Simulation summary

Q: What does r2SCAN+rVV10 give for a rhombohedral HfO2 (111) slab model (space group R3, No. 146, 5 cation layers, no substrate) (indexed on a 5.1 × 5.1 × 5.1 Å cell, 1×2 cell, with 1 × (O²⁻ added on the positive face and O²⁻ taken off on the negative face) per 88 Å² cell, faces named by its polarization as cut) (remark: not checked against measurements)?
A: The energy of the crystal that it was cut from relative to the bulk monoclinic (P21/c) phase is 189.1 meV per cation.

Q: What does PBEsol on r2SCAN+rVV10 geometries give for a freestanding (001)-oriented tetragonal Hf0.5Zr0.5O2 (P42/nmc) thin film with a thickness of 2 cation layers (indexed on a 3.6 × 3.6 × 5.2 Å cell, Hf and Zr in alternate planes, in-plane lattice relaxed, with areas as cut, bare, held to its symmetry) (remark: not checked against measurements)?
A: The energy of the crystal that it was cut from relative to the bulk monoclinic (P21/c) phase is 106.7 meV per cation.

Q: What does PBEsol on r2SCAN+rVV10 geometries give for a freestanding (110)-oriented tetragonal ZrO2 (P42/nmc) thin film with a thickness of 6 cation layers (indexed using lattice parameters 3.6, 3.6 and 5.2 Å, 1×2 simulation cell, nothing adsorbed, symmetry-restricted geometry) (remark: not checked against measurements)?
A: The energy of the crystal that it was cut from relative to the bulk monoclinic (P21/c) phase is 78.7 meV per cation.